formula & system & method & remark & result \\
\hline
the aqueous cleavage of the W-N bond of WO2(OH)-NHWO2OH (a cluster model of the oxidised surface of a nitride of W) by water & 3 further explicit waters, in pure water, hydrolysis & ωB97M-V/SMD//B3LYP-D4 & this method missed its lab check; includes the metal's uptake of water; the metal may hold too few waters; forms with a further bridge, which can be much lower, were left out & electronic energy of the reactant complex relative to the isolated reactants -130.3 kJ mol⁻¹; electronic energy of the W–N bond-breaking TS with respect to the isolated reactants -97.3 kJ mol⁻¹; ΔE$_{elec}$ of the product complex vs. separated reactants -175.7 kJ mol⁻¹ \\
F⁻-induced Ta–O bond scission in the Ta$_{2}$O$_{5}$ model cluster TaO(OH)$_{2}$-OTaO(OH)$_{2}$ in water & 2 additional explicit H₂O, etchant at 1 mol L⁻¹, path starting with binding of the new group at the metal center & ωB97M-V/SMD//B3LYP-D4 & this method missed its lab check; includes the metal's uptake of water; the metal may hold too few waters; forms with a further bridge, which can be much lower, were left out & electronic energy of the reactant complex relative to the isolated reactants -116.6 kJ mol⁻¹; electronic energy change from the separated reactants to the first transition state (forming the Ta-F bond) -116.0 kJ mol⁻¹; electronic energy ΔE of the intact-bond intermediate with a new non-aqua ligand on the metal, measured from the isolated reactants -181.4 kJ mol⁻¹; electronic energy of TS2 (Ta-O bond cleavage) relative to the separated reactants -131.6 kJ mol⁻¹; ΔE$_{elec}$ of the product complex vs. separated reactants -130.2 kJ mol⁻¹ \\